DFT results

Formula	Space group	Case	Functional	Remark	Change in unrelaxed cleavage energy per Si atom with respect to the pristine crystal [eV]	Rigid-block cohesive strength estimated at the separation of maximum traction in r2SCAN [GPa]	Relative change in maximum cleavage stress with respect to the pristine crystal, estimated at the separation where the r²SCAN traction peaks [%]
Rh (rhodium)	Fm-3m, No. 225	(111) cleavage through a layer of substitutional Si on Rh sites, Si areal density 4.0 nm⁻², i.e. 1 per 4 in-plane primitive cells, uncharged cell, interlayer spacing 2.19 Å at the cut	RPBE on rescaled r2SCAN geometries	not checked against measurements	-0.29	28.7	-3.6